Computed values

monoclinic hafnium oxide in P21/c, #14, Sc–N defect pair (Sc_{Hf}–N_{O}), charge -1, spin 1/2, on the O site with 4 Hf at a mean 2.20 Å, about C1 symmetry, nucleus: O with 4 Hf at 2.12 to 2.29 Å, 2.61 Å from the atom with the most spin; HSE (remark: this charge is never the stable one); isotropic ¹⁷O HFCC: -10.7 MHz; anisotropic ¹⁷O hyperfine coupling constant b (A∥ = a + 2b): -4.27 MHz; local spin population from Voronoi analysis: 0.024 electrons; s-orbital spin population in the atom's PAW sphere: 0.001 electrons; p-projected spin magnetization within the atom's PAW sphere: 0.020 electrons